ZrCu2O4 (space group I41/a, tetragonal) by HSE06 hybrid DFT -> calculated bandgap 2.7 eV
NiNaF3 (space group Pnma, orthorhombic) by HSE06 hybrid DFT -> calculated bandgap 6.3 eV
Hf2InFeO6 (space group Pca21, orthorhombic) by r2SCAN+U -> calculated bandgap 1.2 eV
Ni3GeS5 (space group P63mc, hexagonal) by r2SCAN+rVV10 -> calculated bandgap 0.0 eV
V2AlO4 (space group I41/amd, tetragonal) by r2SCAN+U -> calculated bandgap 0.0 eV
Ir2CaO5 (space group P4/mmm, tetragonal) by r2SCAN meta-GGA -> calculated bandgap 0.0 eV
Sc2CuO4 (space group I41/amd, tetragonal) by r2SCAN meta-GGA -> calculated bandgap 0.3 eV
Fe6Co7Ni10Si7O40 (space group Cm, monoclinic) by r2SCAN meta-GGA -> calculated bandgap 0.3 eV
Th3PtH4O4 (space group P4/mmm, tetragonal) by r2SCAN meta-GGA -> calculated bandgap 0.0 eV
C5H4O3N2S2 (space group P-1, triclinic) by HSE06 hybrid DFT -> calculated bandgap 3.0 eV
CdGaTe2I (space group Cm) by HSE06 hybrid DFT -> calculated bandgap 1.9 eV
InBaNaP2 (space group I-4m2, tetragonal) by HSEsol -> calculated bandgap 0.9 eV
Al5Cd6NaAs4S8 (space group R3m, rhombohedral) by HSE06 hybrid DFT -> calculated bandgap 2.1 eV
post-aragonite CaCO3 (space group Pmmn) by an optimally tuned hybrid -> calculated bandgap 8.0 eV
NbMg2N3 (space group Cmcm, orthorhombic) by HSE06 hybrid DFT -> calculated bandgap 1.2 eV
Nb3C (space group P6322, hexagonal) by r2SCAN meta-GGA -> calculated bandgap 0.0 eV
PdCr4 (space group I4/m, tetragonal) by r2SCAN+rVV10 -> calculated bandgap 0.0 eV
RaAg2Au4 (space group Pmc21) by r2SCAN meta-GGA -> calculated bandgap 0.0 eV
W3In2N6 (space group P63/mcm, hexagonal), without spin polarization by r2SCAN meta-GGA -> calculated bandgap 0.0 eV
ScRuN (space group Pmma) by r2SCAN meta-GGA -> calculated bandgap 0.0 eV
Ag5B2F12 (space group P-1, triclinic) by HSE06 hybrid DFT -> calculated bandgap 2.0 eV
FeSc4Si (space group I422, tetragonal) by r2SCAN meta-GGA -> calculated bandgap 0.0 eV
Sn8Ir6Fe4Ta7Ti (space group P-4m2, tetragonal) by DFT (PBEsol) -> calculated bandgap 0.0 eV
TiPtF7 (space group P1, triclinic) by r2SCAN+rVV10 -> calculated bandgap 1.7 eV